We ran r2SCAN on the P<sub>Si</sub>–Ti<sub>Hf</sub> complex in HfSiO<sub>4</sub> (I4<sub>1</sub>/amd) (charge state -2, C1 symmetry) and found that its ⟨d(P–O)⟩ over 3 O neighbors of the defect P is 1.571 Å and its net μ<sub>spin</sub> is 1 μB.